HSE06 run on Au8Pt2NbTa (space group C2/m) finished: E_form = -0.1 eV/atom
PBEsol run on Hg4SSe3 (space group Cm) finished: E_form = -0.2 eV/atom
PET-OMAD-S (machine-learned potential) run on Zn2NbTi (space group P4/mmm) finished: E_form = -0.2 eV/atom
PET-OMAD-S (machine-learned potential) run on AgZr4Hf (space group P4/mmm) finished: E_form = 0.0 eV/atom
PET-OMAD-S (machine-learned potential) run on MoTiSiGe (space group Pmm2) finished: E_form = -0.4 eV/atom
r2SCAN run on Ba2NaSbO (space group P4/mmm) finished: E_form = -1.8 eV/atom
LDA run on Sb2GeTe4 (space group C2/m) finished: E_form = 0.0 eV/atom; vs lab value: Sb2GeTe4 (layered tetradymite-like, R-3m): formation enthalpy -79.14 kJ/mol (298 K, silver-saturated, extrapolated from 455-505 K, EMF of galvanic cells)
PBEsol run on PtSnHfS6 (space group P3m1) (remark: doubtful: it includes the strain energy of another functional's geometry) finished: E_form = -0.8 eV/atom
r2SCAN-L run on Mg4Nb2Pd3Au3 (space group I4/mmm) finished: E_form = -0.4 eV/atom
PBEsol run on AlW4Ge (space group I422) finished: E_form = 0.2 eV/atom
WC run on La2Fe2O3S2 (space group I4/mmm) (remark: doubtful: it includes the strain energy of another functional's geometry) finished: E_form = -2.2 eV/atom
PET-OMAD-S (machine-learned potential) run on RhWTaTi (space group F-43m) finished: E_form = -0.3 eV/atom